Compound, Symmetry, Case, Method, Remark, Result
second transition state in the aqueous cleavage of the B-O bond of BF2-OSi(OH)3 (a cluster model of borosilicate glass) by water, -, "3 further explicit waters, in pure water, associative path; at this point: 3 H transfers", B3LYP-D4/C-PCM, -, B-O bond distance (bond to the leaving group) 1.537 Å; unsigned wavenumber of the imaginary mode 416 1/cm
Ga2O3 with an amorphous structure, -, "Ga atom (bonded to 4 O at 1.85 to 1.91 Å), sample 4, generated by quenching, no defect introduced", LAK on r2SCAN geometries, such values missed their lab check; a learned potential made the glass, ⁷¹Ga quadrupolar coupling constant C_Q -9.5 MHz
CH3F/(2×2)-O/Ir(111) with a quarter monolayer of fcc-site O, -, "undissociated, 0.98 molecules/nm²", r2SCAN+rVV10, -, surface deformation energy 0.02 eV; ΔE_def of the adsorbate 0.02 eV; adsorbate-surface interaction energy relative to the deformed fragments -0.53 eV; nonlocal vdW term of the adsorption energy -0.22 eV; zero-point energy change upon adsorption (ΔZPE) 0.03 eV; ω_max of the adsorbate (harmonic) 3155 1/cm
N dangling bond (backed by three Al) with added H near the interface of Al2O3 on Al0.25Ga0.75N(0001), -, "d = 1.3 Å into Al0.25Ga0.75N, interface 2: N-polar Al0.25Ga0.75N(000-1)/Al2O3", r²SCAN, one site in one model; a lower structure may be missing; not checked against measurements, binding energy (positive if bound) relative to interstitial H 5.0 Å into the Al0.25Ga0.75N (Fermi level at the VBM of Al0.25Ga0.75N) 2.10 eV; binding energy (positive if bound) relative to interstitial H 5.0 Å into the Al0.25Ga0.75N (Fermi level at mid-gap of Al0.25Ga0.75N) 3.24 eV; binding energy (positive if bound) relative to interstitial H 5.0 Å into the Al0.25Ga0.75N (Fermi level at the CBM of Al0.25Ga0.75N) 2.05 eV
Ni5Al3 intermetallic, Cmmm, "aluminum monovacancy (V(Al)), with b the longer of the a and b axes", PBEsol + transition-state theory with r2SCAN vibrations, the same calculation in r2SCAN missed its lab check on diffusion in compounds, log10 of the defect diffusion coefficient along the b axis in cm²/s at 300 °C -19.8
CH3CCH on N-terminated ε-TaN(10-11), -, -, detailed balance with unit sticking on optB88-vdW//rev-vdW-DF2, the same calculation in rev-vdW-DF2 missed its lab check on binding energies, log₁₀ of the desorption rate coefficient in s⁻¹ at 200 °C -18.9; log₁₀ of the desorption rate coefficient in s⁻¹ at 300 °C -12.5; log₁₀ of the desorption rate coefficient in s⁻¹ at 400 °C -8.0
gas-phase dissociative ionization e⁻ + AlEt2Cl → AlEt2 + Cl⁺ + 2 e⁻, -, -, CCSD(T)//ωB97X-D3(BJ), not checked against measurements, reaction threshold energy from thermochemistry at 0 K 18.17 eV
amorphous SiN:H containing 20 at.% hydrogen (modeled as Si44N62H26), -, "reaction Si-H + HBr → Si-Br + H2 of one molecule with one Si-H bond, one bond (r = 1.48 Å) selected for low E_TS, attacked Si with r(Si–H) = 1.48 Å and r(Si–N) = 1.72/1.73/1.75 Å, leaving H CN = 1 (Si)", PBE0-D3(BJ) on r2SCAN+rVV10 geometries, not checked against measurements; the glass is a bond-switching model, relative energy ΔE of the reactant complex (free gas + empty glass = 0) -0.79 eV